First-principles data

Calculations on ordered Zr$_{0.5}$Ti$_{0.5}$NiGe [#115] with PBE0 yield a bulk modulus B$_{0}$ of 158 GPa.